DFT results

Sc2Mn2CSi2 (I4/mmm), (100) surface, 3.8 Å film
functional: DFT-HSE06
net moment: 1.14 μB/atom

Mg2CdHgTe2Se2 (P1, triclinic)
functional: PET-OMAD-S (machine-learned potential)
bulk modulus: 42 GPa